## Si₂CSn [Fmm2], (001) in-plane biaxial strain of +3.6%
PBEsol0 results
remark: doubtful
theoretical smallest direct gap: 1.006 eV

## LiTiPdTl [F-43m]
HSE06 results
theoretical smallest direct gap: 1.329 eV
hole mass (harmonic mean over directions): 0.777 m_e